Calculated properties

Within DFT (PBE), HgCdSe2 (P3m1) (at 1 GPa) is found to have a volume strain εV of -2.143 %.